First-principles data

crystal, space group, functional, mean distance d_avg of the 6 nearest atoms from the V site [Å]
VHfSe₃Te, Pm, r2SCAN+rVV10, 2.605
ZrV₃S₃Se₅, Cm, r2SCAN+D3(BJ), 2.470